First-principles data

cubic zirconium oxysulfide by LDA => theoretical direct band gap 2.971 eV
bct C [I4/mmm], (101) surface, 8.6 Å film, hydrogen-capped by HSE06 => theoretical direct band gap 3.842 eV; vs measured: bulk C (diamond, Fd-3m): smallest direct gap 7.4 eV (300 K)